DFT results

formula  space group  theory  result  measured
Li4Sr3Si2N6  C2/m  hybrid DFT (HSE06)  calculated min. direct gap 3.24 eV; calculated E_g^SOC 3.22 eV  -
thortveitite-type In2Si2O7  -  r²SCAN+rVV10  theoretical density 5.05 g/cm3; ΔE vs. competing phases -27 meV per atom; cohesive energy per atom 5.73 eV per atom  density 5112 kg/m³
triclinic Co4Si  #2  DFT (r2SCAN)  elongation of the equilibrium crystal habit 1; flatness of the equilibrium crystal habit 1.042; weighted surface energy γ̄ (Wulff shape) 2.08 J/m2; 5 nm particle formation energy 0.061 eV per atom  -
rhombohedral V2CN  #166  DFT (r2SCAN)  mean atomic volume 8.8 Å³ per atom  -
rhombohedral CaAl2As2O7  #155  DFT (r2SCAN)  G 30 GPa; Young's modulus 79 GPa  -
monoclinic La5O2NS4  #12  DFT (r2SCAN)  formation energy from the elements -2.81 eV per atom  -
cubic Gd3YO6  #206  hybrid DFT (HSE06)  calculated min. direct gap 5.32 eV  -
tetragonal AgCuCdSiSe4  #82  the study of doping limits (r²SCAN+rVV10, against HSE06's band edges)  n-type dopability limit below the conduction-band minimum (CBM) 0.88 eV  -